formula  space group  case  method  remark  result
palladium silicide Pd₂Si  Fm3̄m  (001) biaxial strain, ε = +0.5%  DFT (PBE)  -  average DOS within approximately ±0.2 eV of the Fermi level 0.553 states/eV per atom; mean Fermi velocity ⟨v_F⟩ 5.852 10⁵ m/s; strain energy -0.957 meV/atom; average in-plane stress (tensile positive) -0.882 GPa
strontium zinc antimonide SrZn₂Sb₂  P3̄m1  -  DFT (PBE)  doubtful  average DOS within approximately ±0.2 eV of the Fermi level 0.042 states/eV per atom
Hf3TaS3Se5  -  sheet, +0.5% biaxial strain in its plane  DFT (LDA)  -  average DOS within approximately ±0.2 eV of the Fermi level 0.291 states/eV per atom; strain energy 0.392 meV/atom; average in-plane stress σ_2D (+ tensile, − compressive) 0.481 N/m
scandium silver oxide ScAgO₃  Pm3̄m  keeping the LaAgO₃ lattice  PW91  doubtful  average DOS within approximately ±0.2 eV of the Fermi level 0.281 states/eV per atom
niobium molybdenum telluride NbMoTe₄  P6̄m2  -  r2SCAN+rVV10  -  average DOS within approximately ±0.2 eV of the Fermi level 0.521 states/eV per atom
In2Ga3As3Bi2  R3m  -  PBE+D3(BJ)  -  average DOS within approximately ±0.2 eV of the Fermi level 0.193 states/eV per atom
tantalum vanadium carbide TaVC₂  P4/mmm  -  DFT (PBE)  -  average DOS within approximately ±0.2 eV of the Fermi level 0.511 states/eV per atom; mean Fermi velocity ⟨v_F⟩ 5.123 10⁵ m/s; Hill shear modulus 214.1 GPa; polycrystalline Young's modulus (Hill) 521.5 GPa; elastic stiffness coefficient c11 587.8 GPa; elastic stiffness coefficient c12 220.3 GPa
zirconium molybdenum nitride ZrMoN₂  P6̄m2  -  DFT (PBEsol)  -  average DOS within approximately ±0.2 eV of the Fermi level 0.409 states/eV per atom; mean Fermi velocity ⟨v_F⟩ 4.611 10⁵ m/s
Ge-I  -  external pressure of 8 GPa  GFN1-xTB (tight binding)  -  average DOS within approximately ±0.2 eV of the Fermi level 0.046 states/eV per atom
iron niobium sulfide FeNbS₄  P6̄m2  (0001) biaxial strain, ε = +4.5%  rev-vdW-DF2  -  average DOS within approximately ±0.2 eV of the Fermi level 0.805 states/eV per atom; spin polarisation of the electronic states near the Fermi level -23.77 %; largest atomic spin magnetic moment 1.710 μB; strain energy 38.19 meV/atom; average in-plane stress (tensile positive) 7.199 GPa
Fe-Ni compound Fe₄Ni  Fmmm  (001)-plane biaxial strain: +2%, cell clamped out of plane  WC  -  average DOS within approximately ±0.2 eV of the Fermi level 0.998 states/eV per atom; spin polarisation of the electronic states near the Fermi level -15.93 %; largest atomic spin magnetic moment 2.555 μB
Ta₂ZrGe₂Si₄  C2  -  DFT (r2SCAN)  -  average DOS within approximately ±0.2 eV of the Fermi level 0.216 states/eV per atom
titanium tungsten vanadium carbide TiWVC₂  R3m  (0001) biaxial strain, ε = +1.2%  LAK  -  average DOS within approximately ±0.2 eV of the Fermi level 0.375 states/eV per atom
TiSi  Cmmm  -  DFT (LDA)  -  average DOS within approximately ±0.2 eV of the Fermi level 0.520 states/eV per atom
Pt-Cu compound PtCu₂  Fm3̄m  keeping the PtAl₂ lattice  DFT (PBEsol)  doubtful  average DOS within approximately ±0.2 eV of the Fermi level 0.453 states/eV per atom
Ru-Ni compound Ru₅Ni  P6̄m2  -  DFT (LDA)  -  average DOS within approximately ±0.2 eV of the Fermi level 0.956 states/eV per atom